Computed values

Cd2Zn3S4Te in Imm2, No. 44
functional: GGA-PBEsol
formation energy from the elements: -0.64 eV atom⁻¹

GeC2O6 in C222, No. 21
functional: LDA
formation energy from the elements: -1.19 eV atom⁻¹

B4Ge in Cm
functional: GGA-PBEsol
formation energy from the elements: 0.23 eV atom⁻¹

Cd2BaSb2 in P-3m1, No. 164
functional: PBE+D4
remark: doubtful: it includes the strain energy of another functional's geometry
formation energy from the elements: -0.50 eV atom⁻¹

TiHfGe2Te8 in Cm, No. 8
functional: rVV10
formation energy from the elements: -0.37 eV atom⁻¹

Ca15SrBa2 in C2/m, No. 12
functional: MACE-MPA-0 (machine-learned potential)
formation energy from the elements: 0.02 eV atom⁻¹

MoTiGe2Si2 in C2, No. 5
functional: optB86b-vdW
remark: doubtful: it includes the strain energy of another functional's geometry
formation energy from the elements: -0.36 eV atom⁻¹

VNbN2 in P-6, No. 174
functional: GGA-PBE
remark: doubtful: it includes the strain energy of another functional's geometry
formation energy from the elements: -1.15 eV atom⁻¹

FeSc3Y3SbP in Pm, No. 6
functional: AM05
remark: doubtful: it includes the strain energy of another functional's geometry
formation energy from the elements: -0.65 eV atom⁻¹

ScGa2N3 in Cm, No. 8
functional: AM05
remark: doubtful: it includes the strain energy of another functional's geometry
formation energy from the elements: -0.85 eV atom⁻¹

SnHfS2Se2 in C2/m, No. 12
functional: LDA
remark: doubtful: it includes the strain energy of another functional's geometry
formation energy from the elements: -0.89 eV atom⁻¹

Ba6SiGeO10 in I-42m
functional: SCAN
remark: doubtful: it includes the strain energy of another functional's geometry
formation energy from the elements: -3.01 eV atom⁻¹